Computed values

DFT-PBEsol predicts that C at the Σ9 (114)[1$\bar{1}$0] symmetric tilt grain boundary in bcc Mo (number of solute atoms per unit GB area = 1.19 nm⁻²) (remark: the same calculation in r2SCAN missed its lab check) has a segregation energy at the most stable site, relative to the most stable site in bulk Mo (negative = bound) of -2.77 eV.